First-principles data

When the transition state in the aqueous cleavage of the Zr-O bond of ZrF3-OZr(OH)3 (a cluster model of ZrO2) by acid hydrolysis with H3O⁺ (3 further explicit waters, etchant at 1 mol/L, hydrolysis; at this point: Zr-O breaks) is calculated with B3LYP-D4/C-PCM, the length of the Zr–O bond to the leaving group is 3.227 Å and the magnitude of the imaginary frequency ν‡ is 138 cm⁻¹.

We ran r2SCAN-D4//PBE0-D3(BJ) on the gas-phase reaction [Cu(iPr-amd)]2 → 2 Cu(iPr-amd) (iPr-amd: N,N'-diisopropylacetamidinato) (remark: not checked against measurements; the functionals disagree widely) and found that its ΔH$_{diss}$(298 K) is 457.5 kJ mol⁻¹.